{"formula": "MnFe₄Ni", "sg": "Amm2", "xc": "r²SCAN", "remark": "doubtful", "ΔHf [eV/atom]": 0.0}
{"formula": "Ca₃Mg₄Sc (110)", "sg": "P4/mmm", "case": "film 5.3 angstroms in thickness", "xc": "MS-B86bl", "E_vac − EF [eV]": 3.0}
{"formula": "Hf₄GeC₂P", "sg": "P6̄m2", "xc": "r²SCAN", "volume per atom [Å³ per atom]": 16}
{"formula": "RuNi2Ga3", "sg": "P4/mmm", "xc": "r²SCAN", "volume per atom [Å³ per atom]": 13}